Within PBEsol, CaHfV2O8 [I-4m2] is found to have a bulk modulus of 148 GPa. rhombohedral BaSrSe₂O₆ [#148] was studied in PBEsol, where its bulk modulus equals 49 GPa. tetragonal Ti₂Pt₂Cu₂InAl [#115] was studied in PET-OMat-S (machine-learned potential), where its bulk modulus equals 150 GPa. orthorhombic W₂Ni [#65] was studied in PBEsol, where its bulk modulus equals 291 GPa. CsLiZnSe2 [I-4m2] was studied in PBEsol, where its bulk modulus equals 29 GPa. CdZn2HgSTe3 [Amm2] was studied in PET-OMat-S (machine-learned potential), where its bulk modulus equals 41 GPa. orthorhombic Hf₅VPd₄ [#65] was studied in MACE-MPA-0 (machine-learned potential), where its bulk modulus equals 131 GPa. tetragonal Bi₂O₂Se [#139] was studied in r2SCAN, where its bulk modulus equals 87 GPa. orthorhombic HgCu₂Bi [#59] was studied in PBEsol, where its bulk modulus equals 86 GPa. Within EAM (force field), orthorhombic TiPdAu₂ [#59] is found to have a bulk modulus of 148 GPa. orthorhombic MgTa₂Se₆ [#44] was studied in MACE-MPA-0 (machine-learned potential), where its bulk modulus equals 46 GPa. Within PET-MAD-S 1.6 (machine-learned potential), hexagonal ordered Cu₃Al₀.₅Ga₀.₅ [#187] is found to have a bulk modulus of 130 GPa. Within PET-OMat-S (machine-learned potential), orthorhombic In₃Ga₂Sb₃Te₃ [#25] is found to have a bulk modulus of 23 GPa. rhombohedral ordered Mg₀.₂Cd₀.₈S [#160] was studied in PET-MAD-S 1.6 (machine-learned potential), where its bulk modulus equals 60 GPa. Within r2SCAN, trigonal Cd₂SrO₃ [#164] is found to have a bulk modulus of 126 GPa. tetragonal TaAgCo₂ [#123] was studied in PBEsol, where its bulk modulus equals 197 GPa. Within PET-MAD-S 1.6 (machine-learned potential), Al5P4Sb [Imm2] is found to have a bulk modulus of 72 GPa. Within PBEsol, orthorhombic Ta₂V₂CN₃ [#25] is found to have a bulk modulus of 332 GPa. cubic ScCdPd₄ [#216] was studied in HSE06, where its bulk modulus equals 137 GPa. Within PET-OMat-S (machine-learned potential), LiZrIrPb [F-43m] is found to have a bulk modulus of 124 GPa. Within PBEsol, Na6OTe2 [Fm-3m] is found to have a bulk modulus of 20 GPa. V5Au [Cmmm] was studied in HSE06, where its bulk modulus equals 205 GPa. Within MACE-MPA-0 (machine-learned potential), tetragonal ScGa₂AlN₄ [#115] is found to have a bulk modulus of 150 GPa. hexagonal Mg₂LaZnP₃ [#194] was studied in BEEF-vdW, where its bulk modulus equals 63 GPa.